Q: What does DFT-r2SCAN give for an O atom (neighbours Zn at 1.88 Å (which has 4 O), Zn at 1.99 Å (5 O), Zn at 2.03 Å (5 O), Zn at 2.13 Å (5 O)) in amorphous In-Zn oxide (In:Zn = 1:5) (defect-free, quenched sample 4) (remark: not checked against measurements; a learned potential made the glass)?
A: The initial-state O 1s core-level binding energy shift relative to the O average in the defect-free film is -0.49 eV.